According to RPBE, ordered W0.5Mo0.5O3 [Cmm2] (starting from Cmm2 polymorph 2) (remark: doubtful: it includes the strain energy of another functional's geometry) has an energy relative to the Cmm2 (form 1) structure of 0.050 meV/atom.